{"compound": "AuCu₃", "space_group": "P6₃/mmc", "observed": "AuCu3 (L12, Pm-3m): formation enthalpy -26.8 kJ/mol", "method": "mBEEF", "formation enthalpy [eV per atom]": -0.07}
{"compound": "BaZn₂Si₂", "space_group": "P-3m1", "method": "DFT-r2SCAN", "formation enthalpy [eV per atom]": -0.09}